{"formula": "Cd3HgTe4", "sg": "P-43m", "case": "at 8 GPa", "xc": "DFT (PBE)", "theoretical direct gap E_g,dir [eV]": 0.708, "experiment": "Cd0.75Hg0.25Te (alloy, F-43m): optical gap 1.15 eV (film, electrodeposited as x = 0.72, annealed at 300 C with Hg loss, optical absorption)"}